With DFT-r2SCAN, we obtain for YCa5 (space group P2/m) an electronic density of states at the Fermi level N(E_F) of 0.86 per eV per atom. Calculations on Sr2MgPt (space group Cmcm) with DFT-r2SCAN yield an electronic density of states at the Fermi level N(E_F) of 0.67 per eV per atom.